1. HfZr2Se6 (space group P-31c): GLLB-SC m$_{e}$* 0.54 m₀
2. Ga2SeTe2 (space group Imm2), +2.25% uniaxial strain along [100]: DFT-r2SCAN m$_{e}$* 0.16 m₀
3. Sr3AsClBr2 (space group P4/mmm), +1% biaxial strain in the (001) plane: TASK m$_{e}$* 0.44 m₀
4. Cd6ZnS2Se5 (space group R3m), -3.6% biaxial strain in the (0001) plane, other dimensions held: DFT-PBEsol m$_{e}$* 0.08 m₀
5. C$_{4}$H$_{7}$I$_{2}$NTe$_{2}$ (space group Cc, No. 9), +3.6% strain along the [001] axis, no transverse cell relaxation: DFT-r2SCAN (remark: doubtful) m$_{e}$* 2.95 m₀
6. AlHg$_{2}$AgSe$_{2}$S$_{2}$ (space group P1, No. 1): DFT-PBEsol (remark: doubtful: the gap is so narrow that the bands may be inverted) m$_{e}$* 0.05 m₀
7. TeP$_{2}$O$_{6}$F$_{2}$ (space group P$\bar{3}$, No. 147): PBEsol+D3(BJ) m$_{e}$* 1.23 m₀
8. KSeO4 (space group P-1): DFT-PBEsol m$_{e}$* 1.39 m₀
9. C$_{21}$H$_{12}$OSe$_{2}$ (space group P2/c, No. 13): rVV10 m$_{e}$* 2.75 m₀
10. ScAuO$_{2}$ (space group R$\bar{3}$m, No. 166), with the lattice vectors of AgScO$_{2}$: DFT-r2SCAN m$_{e}$* 0.60 m₀
11. CdMg$_{5}$S$_{2}$Se$_{4}$ (space group P1, No. 1): mBJ m$_{e}$* 0.29 m₀
12. Pt$_{3}$SnS$_{8}$ (space group C2/m, No. 12), ε$_{biax}$ = +1.2% in the (100) plane: rev-vdW-DF2 m$_{e}$* 0.37 m₀
13. Sb4SSeTe4, sheet, -1% uniaxial strain along a shortest lattice vector: DFT-PBEsol m$_{e}$* 0.11 m₀
14. LaCsSe2 (space group R-3m): DFT-HSE06 m$_{e}$* 0.53 m₀
15. Al4GeSb2Se (space group I-42m), on the lattice of Ga4GeSb2Se: DFT-PBEsol m$_{e}$* 0.12 m₀
16. Pb$_{5}$Ba$_{3}$O$_{8}$ (space group I4mm, No. 107): DFT-r2SCAN m$_{e}$* 0.92 m₀
17. NiRb$_{2}$BrCl$_{2}$I (space group Amm2, No. 38): DFT-PBEsol (remark: doubtful) m$_{e}$* 0.92 m₀
18. NiMg$_{2}$SrF$_{8}$ (space group P2/m, No. 10): DFT-r2SCAN (remark: doubtful) m$_{e}$* 4.32 m₀
19. RbTe (space group P$\bar{6}$2m, No. 189): GLLB-SC m$_{e}$* 0.30 m₀
20. LiH$_{3}$NBr (space group P2$_{1}$, No. 4), with the lattice vectors of LiH$_{3}$NI: DFT (LDA) m$_{e}$* 0.46 m₀
21. Lu$_{2}$CN$_{2}$O$_{2}$ (space group P6$_{3}$/mmc, No. 194), with the lattice vectors of In$_{2}$CN$_{2}$O$_{2}$: DFT-PBEsol m$_{e}$* 0.66 m₀
22. Cd3Be5S4Se4 (space group P3m1), at 16 GPa: rVV10 m$_{e}$* 0.18 m₀
23. MgGa2O4 (space group Cmce): LAK m$_{e}$* 0.32 m₀
24. Al$_{2}$LuYO$_{6}$ (space group P4/mmm, No. 123): OFR2 m$_{e}$* 0.46 m₀
25. SnC$_{2}$N$_{2}$O$_{2}$ (space group P$\bar{1}$, No. 2): HLE16 m$_{e}$* 4.46 m₀
26. CdLi$_{2}$SiTe$_{4}$ (space group I$\bar{4}$2m, No. 121): PBEsol+D3(BJ) (remark: doubtful) m$_{e}$* 0.15 m₀
27. CdHgTe$_{2}$ (space group R3m, No. 160): DFT-r2SCAN (remark: doubtful: the gap is so narrow that the bands may be inverted) m$_{e}$* 0.02 m₀
28. Ag2SrCaMg2Si2N6 (space group C2): DFT-r2SCAN m$_{e}$* 0.37 m₀
29. Tl$_{2}$O (space group R$\bar{3}$m, No. 166), +1.5% uniaxial deformation along [11$\bar{2}$0]: r2SCAN+D3(BJ) (remark: doubtful) m$_{e}$* 0.18 m₀
30. Li2NbVSe4 (space group P-6m2): DFT-HSE06 m$_{e}$* 0.59 m₀
31. Ba4As2S (space group Fd-3m): DFT-r2SCAN m$_{e}$* 0.42 m₀
32. SbNO (space group I2$_{1}$2$_{1}$2$_{1}$, No. 24), -1.5% uniaxial deformation along [001]: HLE17 m$_{e}$* 0.70 m₀